{"compound": "melt-quenched amorphous InGaZnO₄ (quench rate 270 K/ps)", "system": "O atom (bonded to 1 In, 1 Ga and 1 Zn; 3.52 Å from the defect) at interstitial H (charge -1; as H on metal; nearest metals Zn at 1.7 Å, In at 1.8 Å, Ga at 2.5 Å, Zn at 3.3 Å and Zn at 3.3 Å)", "method": "DFT (r2SCAN)", "remark": "such values missed their lab check; a learned potential made the glass; usually not the lowest form at this charge", "¹⁷O quadrupole coupling C_Q (eQV_zz/h) [MHz]": 3.96, "asymmetry parameter η of the electric field gradient tensor": 0.61}
{"compound": "non-crystalline Ga-Zn oxide of metal composition Ga:Zn = 1:2", "system": "O atom (bonded to 2 Ga and 1 Zn at 1.86 to 1.93 Å), defect-free, quenched sample 1", "method": "DFT (r2SCAN)", "remark": "such values missed their lab check; a learned potential made the glass", "¹⁷O quadrupole coupling C_Q (eQV_zz/h) [MHz]": 5.72, "asymmetry parameter η of the electric field gradient tensor": 0.19}